DFT results

At the r²SCAN+rVV10 level, Ba3P2Se8 (P-3m1) shows a Ba 5p PDOS per atom integrated over occupied states of 6.0, a mean energy of the filled barium 5p states measured from the valence band edge of -12.94 eV, a P 3p PDOS per atom integrated over occupied states of 2.9, a Se 4p PDOS per atom integrated over occupied states of 4.8 and a mean energy of the filled selenium 4p states measured from the valence band edge of -2.24 eV.
According to r2SCAN, La2Cu4AlSi3 (P-4m2) has an Al 3p PDOS per atom integrated over occupied states of 2.3, an occupied Al 3p band centre relative to E_F of -3.43 eV, a Si 3p PDOS per atom integrated over occupied states of 3.2 and an occupied Si 3p band centre relative to E_F of -2.99 eV.
According to r2SCAN, La4Fe2Sn5 (P-1) has a La 5d PDOS per atom integrated over occupied states of 2.2, an occupied La 5d band centre relative to E_F of -2.01 eV, a La 4f PDOS per atom integrated over occupied states of 0.1, an occupied La 4f band centre relative to E_F of -1.41 eV, a Fe 3d PDOS per atom integrated over occupied states of 6.7 and an occupied Fe 3d band centre relative to E_F of -2.51 eV.
According to r²SCAN+rVV10, Ag2HgSnBr6 (R3) has a Sn 5p PDOS per atom integrated over occupied states of 1.5, a Br 4p PDOS per atom integrated over occupied states of 5.5 and a mean energy of the filled bromine 4p states measured from the valence band edge of -2.69 eV.
At the r2SCAN level, Ca3ZnGe3 (C2/m) shows a Zn 3d PDOS per atom integrated over occupied states of 10, an occupied Zn 3d band centre relative to E_F of -8.00 eV, a Ge 4s PDOS per atom integrated over occupied states of 1.6, an occupied Ge 4s band centre relative to E_F of -8.84 eV, a Ge 4p PDOS per atom integrated over occupied states of 3.8 and an occupied Ge 4p band centre relative to E_F of -2.75 eV.
According to r²SCAN+rVV10, Ba2PdAg3Bi4 (P-4m2) has a Bi 6s PDOS per atom integrated over occupied states of 1.8, an occupied Bi 6s band centre relative to E_F of -11.09 eV, a Bi 6p PDOS per atom integrated over occupied states of 3.9 and an occupied Bi 6p band centre relative to E_F of -2.69 eV.
According to r2SCAN, Rh2PtGe4 (C2/m) has a Rh 4d PDOS per atom integrated over occupied states of 8.4, an occupied Rh 4d band centre relative to E_F of -2.86 eV, a Pt 5d PDOS per atom integrated over occupied states of 8.9, an occupied Pt 5d band centre relative to E_F of -3.85 eV, a Ge 4s PDOS per atom integrated over occupied states of 1.5 and an occupied Ge 4s band centre relative to E_F of -8.66 eV.
At the r2SCAN level, SrPd6Ga4 (P-6m2) shows a Pd 4d PDOS per atom integrated over occupied states of 9.3, an occupied Pd 4d band centre relative to E_F of -3.32 eV, a Ga 4s PDOS per atom integrated over occupied states of 1.2, an occupied Ga 4s band centre relative to E_F of -6.72 eV, a Ga 4p PDOS per atom integrated over occupied states of 2.1 and an occupied Ga 4p band centre relative to E_F of -3.48 eV.